{"formula": "substitutional P on the Cu sublattice at the Σ5 (310)/[001] STGB in θ-CuAl₂", "case": "0.91 nm² per solute atom", "xc": "r²SCAN", "remark": "not checked against measurements; the solute relaxes over 1 Å off that site", "lowest segregation energy, referenced to a substitutional site in bulk CuAl₂ (negative values favour segregation) [eV]": -0.46}
{"formula": "Cl substituting for Al at the coincidence interface of Al-terminated θ-CuAl2(001) with O-terminated α-quartz SiO2(0001)", "case": "one solute atom per 1.08 nm², with SiO₂ strained 3.5% and -0.4% to fit a 3:5 surface-cell match at 15° rotation", "xc": "PBEsol", "remark": "not checked against measurements; an idealized interface, with no sites tried inside the SiO2; the partner has distorted; the solute relaxes over 1 Å off that site", "lowest segregation energy, referenced to a substitutional site in bulk CuAl₂ (negative values favour segregation) [eV]": -2.76}
{"formula": "Si substituting for Cu at the metastable form of the coincidence interface of Al-terminated θ-CuAl2(001) with Ta-terminated WC-type TaN(0001)", "case": "one solute atom per 1.08 nm², matched at 3:15 surface cells, rotated by 15°, TaN strained by 0.1% and -3.7%", "xc": "PBEsol", "remark": "not checked against measurements; an idealized interface, with no sites tried inside the TaN; the clean interface may be only metastable", "lowest segregation energy, referenced to a substitutional site in bulk CuAl₂ (negative values favour segregation) [eV]": -1.22}
{"formula": "Cl substituting for Al at the coincidence interface of Al-terminated θ-CuAl2(001) with TiN(001)", "case": "one solute atom per 0.72 nm², with TiN strained 0.3% and 0.3% to fit a 1:4 surface-cell match at 0° rotation", "xc": "PBEsol", "remark": "not checked against measurements; an idealized interface, with no sites tried inside the TiN; the solute relaxes over 1 Å off that site", "lowest segregation energy, referenced to a substitutional site in bulk CuAl₂ (negative values favour segregation) [eV]": -0.58}
{"formula": "Al substituting for Cu at the coincidence interface of Al-terminated θ-CuAl2(001) with Ti(0001)", "case": "interfacial area of 1.08 nm² per antisite, 3:15 surface-cell matching, rotated 15°, strains of 0.1% and -3.6% applied to Ti", "xc": "r²SCAN", "remark": "not checked against measurements; an idealized interface, with no sites tried inside the Ti; the partner has distorted; the host has moments that may be an artifact; the interface was relaxed in a higher electronic state; the antisite atom relaxes over 1 Å off that site", "lowest segregation energy, referenced to a substitutional site in bulk CuAl₂ (negative values favour segregation) [eV]": -0.65}
{"formula": "Si substituting for Al at the coincidence interface of Al-terminated θ-CuAl2(001) with two sheets of graphene", "case": "a single solute atom per 1.08 nm², 3:20 in-plane cell ratio, misoriented by 15°, graphene strained 3.5%/-0.4%", "xc": "r2SCAN+rVV10", "remark": "not checked against measurements; an idealized interface, with no sites tried inside the graphene", "lowest segregation energy, referenced to a substitutional site in bulk CuAl₂ (negative values favour segregation) [eV]": -0.26}